Simulation summary

Q: What does r²SCAN give for Zn$_{2}$MgTeO$_{6}$ (space group C2/c, no. 15)?
A: The Te rms displacement from equilibrium along a, ⟨u_a²⟩^(1/2), at 298 K is 0.062 Å, the square root of the b-axis mean-square displacement of Te at 298 K is 0.056 Å, the u$_{rms}$,∥c(Te, 298 K) is 0.054 Å, the O rms displacement from equilibrium along a, ⟨u_a²⟩^(1/2), at 298 K is 0.085 Å, the square root of the b-axis mean-square displacement of O at 298 K is 0.078 Å and the u$_{rms}$,∥c(O, 298 K) is 0.075 Å.

Q: What does r²SCAN give for KNH$_{2}$SO$_{3}$ (space group Pbcm, no. 57)?
A: The K rms displacement from equilibrium along a, ⟨u_a²⟩^(1/2), at 298 K is 0.149 Å, the square root of the b-axis mean-square displacement of K at 298 K is 0.149 Å, the u$_{rms}$,∥c(K, 298 K) is 0.145 Å, the N rms displacement from equilibrium along a, ⟨u_a²⟩^(1/2), at 298 K is 0.160 Å, the square root of the b-axis mean-square displacement of N at 298 K is 0.126 Å and the u$_{rms}$,∥c(N, 298 K) is 0.151 Å.

Task: estimate the r²SCAN result for CeNa$_{6}$O$_{5}$ (space group I4mm, no. 107).
Answer: u$_{rms}$,∥c(Na, 298 K) 0.117 Å, rms displacement of Na perpendicular to c at 298 K 0.114 Å, u$_{rms}$,∥c(Ce, 298 K) 0.088 Å, rms displacement of Ce perpendicular to c at 298 K 0.071 Å, u$_{rms}$,∥c(O, 298 K) 0.111 Å and rms displacement of O perpendicular to c at 298 K 0.108 Å

Q: What does r²SCAN+rVV10 give for SnSb4Se7 (space group P-3m1)?
A: The u$_{rms}$,∥c(Sn, 298 K) is 0.165 Å, the rms displacement of Sn perpendicular to c at 298 K is 0.106 Å, the u$_{rms}$,∥c(Sb, 298 K) is 0.178 Å, the rms displacement of Sb perpendicular to c at 298 K is 0.116 Å, the u$_{rms}$,∥c(Se, 298 K) is 0.147 Å and the rms displacement of Se perpendicular to c at 298 K is 0.102 Å.

Task: estimate the r²SCAN+U result for FeO (space group C2/c).
Answer: Fe rms displacement from equilibrium along a, ⟨u_a²⟩^(1/2), at 298 K 0.075 Å, square root of the b-axis mean-square displacement of Fe at 298 K 0.072 Å, u$_{rms}$,∥c(Fe, 298 K) 0.078 Å, O rms displacement from equilibrium along a, ⟨u_a²⟩^(1/2), at 298 K 0.082 Å, square root of the b-axis mean-square displacement of O at 298 K 0.077 Å and u$_{rms}$,∥c(O, 298 K) 0.082 Å

Q: What does r²SCAN give for HfLaSbO$_{6}$ (space group P312, no. 149)?
A: The u$_{rms}$,∥c(La, 298 K) is 0.068 Å, the rms displacement of La perpendicular to c at 298 K is 0.086 Å, the u$_{rms}$,∥c(Hf, 298 K) is 0.084 Å, the rms displacement of Hf perpendicular to c at 298 K is 0.062 Å, the u$_{rms}$,∥c(Sb, 298 K) is 0.073 Å and the rms displacement of Sb perpendicular to c at 298 K is 0.059 Å.

Q: What does r²SCAN give for Co$_{6}$MgP$_{4}$ (space group P$\bar{6}$m2, no. 187)?
A: The u$_{rms}$,∥c(Mg, 298 K) is 0.079 Å, the rms displacement of Mg perpendicular to c at 298 K is 0.089 Å, the u$_{rms}$,∥c(Co, 298 K) is 0.066 Å, the rms displacement of Co perpendicular to c at 298 K is 0.060 Å, the u$_{rms}$,∥c(P, 298 K) is 0.060 Å and the rms displacement of P perpendicular to c at 298 K is 0.060 Å.

Q: What does r²SCAN give for LaGeSbO$_{6}$ (space group P312, no. 149)?
A: The u$_{rms}$,∥c(La, 298 K) is 0.064 Å, the rms displacement of La perpendicular to c at 298 K is 0.085 Å, the u$_{rms}$,∥c(Ge, 298 K) is 0.072 Å, the rms displacement of Ge perpendicular to c at 298 K is 0.060 Å, the u$_{rms}$,∥c(Sb, 298 K) is 0.068 Å and the rms displacement of Sb perpendicular to c at 298 K is 0.057 Å.

Q: What does r²SCAN+rVV10 give for ZnDyCsTe$_{3}$ (space group Cmcm, no. 63)?
A: The Zn rms displacement from equilibrium along a, ⟨u_a²⟩^(1/2), at 298 K is 0.130 Å, the square root of the b-axis mean-square displacement of Zn at 298 K is 0.147 Å, the u$_{rms}$,∥c(Zn, 298 K) is 0.118 Å, the Te rms displacement from equilibrium along a, ⟨u_a²⟩^(1/2), at 298 K is 0.110 Å, the square root of the b-axis mean-square displacement of Te at 298 K is 0.122 Å and the u$_{rms}$,∥c(Te, 298 K) is 0.112 Å.

Task: estimate the r²SCAN+rVV10 result for Be$_{2}$(AsO$_{4}$)(OH)·2H$_{2}$O (space group P2$_{1}$/c, no. 14).
Answer: Be rms displacement from equilibrium along a, ⟨u_a²⟩^(1/2), at 298 K 0.105 Å, square root of the b-axis mean-square displacement of Be at 298 K 0.098 Å, u$_{rms}$,∥c(Be, 298 K) 0.104 Å, H rms displacement from equilibrium along a, ⟨u_a²⟩^(1/2), at 298 K 0.181 Å, square root of the b-axis mean-square displacement of H at 298 K 0.164 Å and u$_{rms}$,∥c(H, 298 K) 0.166 Å

Q: What does r²SCAN+rVV10 give for ordered BaSe$_{0.2}$S$_{0.8}$ (space group Immm, no. 71)?
A: The Ba rms displacement from equilibrium along a, ⟨u_a²⟩^(1/2), at 298 K is 0.098 Å, the square root of the b-axis mean-square displacement of Ba at 298 K is 0.100 Å, the u$_{rms}$,∥c(Ba, 298 K) is 0.099 Å, the Se rms displacement from equilibrium along a, ⟨u_a²⟩^(1/2), at 298 K is 0.104 Å, the square root of the b-axis mean-square displacement of Se at 298 K is 0.099 Å and the u$_{rms}$,∥c(Se, 298 K) is 0.103 Å.

Task: estimate the r²SCAN result for KTeOF$_{3}$ (space group P4$_{2}$/n, no. 86).
Answer: u$_{rms}$,∥c(F, 298 K) 0.183 Å and rms displacement of F perpendicular to c at 298 K 0.170 Å